{"compound": "InGaZnO4 in the amorphous phase", "system": "Ga atom (bonded to 4 O; 3.29 Å from the defect) at an O vacancy (charge 0; the missing O was bonded to 2 In, 1 Ga and 1 Zn; nearest metals In at 1.8 Å, Zn at 1.9 Å, Ga at 2.2 Å, In at 2.7 Å and Zn at 3.2 Å)", "method": "DFT-r2SCAN", "remark": "not checked against measurements; a learned potential made the glass; with the core hole its sign may differ", "initial-state Ga 1s core-level binding energy shift relative to the Ga average in the defect-free film [eV]": -0.03, "initial-state Ga 1s core-level binding energy shift relative to the same atom in the defect-free structure [eV]": 0.03}
{"compound": "amorphous Ga2O3", "system": "Ga atom (bonded to 6 O; to 5 O without the defect; 3.74 Å from the defect) at interstitial H (charge -1; as H on metal; nearest metals Ga at 1.5 Å, Ga at 3.0 Å, Ga at 3.1 Å, Ga at 3.1 Å and Ga at 3.2 Å)", "method": "DFT-r2SCAN", "remark": "not checked against measurements; a learned potential made the glass; usually not the lowest form at this charge; without the cell's charged background, about 0.2 eV higher per unit of positive charge; with the core hole its sign may differ", "initial-state Ga 1s core-level binding energy shift relative to the Ga average in the defect-free film [eV]": -0.47, "initial-state Ga 1s core-level binding energy shift relative to the same atom in the defect-free structure [eV]": -0.50}
{"compound": "amorphous ternary oxide containing indium and gallium in a mole ratio of 1 to 5", "system": "Ga atom (bonded to 4 O; to 5 O without the defect; 2.53 Å from the defect) at an O vacancy (charge 0; the missing O was bonded to 2 In and 2 Ga; nearest metals In at 2.0 Å, In at 2.0 Å, Ga at 2.1 Å, Ga at 2.5 Å and Ga at 3.1 Å)", "method": "DFT-r2SCAN", "remark": "not checked against measurements; a learned potential made the glass; with the core hole its sign may differ", "initial-state Ga 1s core-level binding energy shift relative to the Ga average in the defect-free film [eV]": 0.17, "initial-state Ga 1s core-level binding energy shift relative to the same atom in the defect-free structure [eV]": 0.20}
{"compound": "amorphous mixed oxide of indium, gallium and zinc in the atomic proportions 1:3:2", "system": "Ga atom (bonded to 4 O; 3.57 Å from the defect) at interstitial H (charge +1; as a hydroxyl; nearest metals Ga at 2.3 Å, Zn at 2.4 Å, Zn at 2.7 Å, Zn at 2.7 Å and Ga at 3.2 Å)", "method": "DFT-r2SCAN", "remark": "not checked against measurements; a learned potential made the glass; without the cell's charged background, about 0.2 eV higher per unit of positive charge; with the core hole its sign may differ", "initial-state Ga 1s core-level binding energy shift relative to the Ga average in the defect-free film [eV]": 0.21, "initial-state Ga 1s core-level binding energy shift relative to the same atom in the defect-free structure [eV]": 0.08}
{"compound": "amorphous In-Ga-Zn oxide (In:Ga:Zn = 1:3:6)", "system": "Ga atom (bonded to 4 O; 3.97 Å from the defect) at interstitial H (charge +1; as a hydroxyl; nearest metals Zn at 2.5 Å, Zn at 2.5 Å, Zn at 2.5 Å, In at 2.6 Å and Zn at 3.1 Å)", "method": "DFT-r2SCAN", "remark": "not checked against measurements; a learned potential made the glass; without the cell's charged background, about 0.2 eV higher per unit of positive charge; with the core hole its sign may differ", "initial-state Ga 1s core-level binding energy shift relative to the Ga average in the defect-free film [eV]": 0.07, "initial-state Ga 1s core-level binding energy shift relative to the same atom in the defect-free structure [eV]": 0.08}
{"compound": "amorphous ternary oxide containing indium and gallium in a mole ratio of 1 to 1", "system": "Ga atom (bonded to 6 O; 3.69 Å from the defect) at interstitial H (charge -1; as a hydroxyl; nearest metals Ga at 2.4 Å, Ga at 2.5 Å, Ga at 2.5 Å, Ga at 2.8 Å and In at 2.9 Å)", "method": "DFT-r2SCAN", "remark": "not checked against measurements; a learned potential made the glass; it may ionize in a larger cell; metals trap two of the electrons, and in HSE06 such forms are almost never as stable as charge +1; includes a lasting rearrangement of the glass; without the cell's charged background, about 0.2 eV higher per unit of positive charge; with the core hole its sign may differ", "initial-state Ga 1s core-level binding energy shift relative to the Ga average in the defect-free film [eV]": -0.22, "initial-state Ga 1s core-level binding energy shift relative to the same atom in the defect-free structure [eV]": -0.14}